With rev-vdW-DF2, we obtain for Ru(CH₃)Cl(CO)₃ adsorbed on RuAl(110) exposing both Al and Ru atoms a longest intra-adsorbate Ru-C bond length of 2.52 Å, a longest intra-adsorbate C-O bond length of 1.24 Å, an adsorbate Ru–O bond length of 2.28 Å and an adsorbate Ru–Cl bond length of 2.61 Å. With rev-vdW-DF2, we obtain for Ru(acac)2(CO)2 adsorbed on Ru(10-15) precovered with 5.9 CO per nm² (1.69 nm² cell, acac: acetylacetonate) a longest intra-adsorbate Ru-C bond length of 2.24 Å.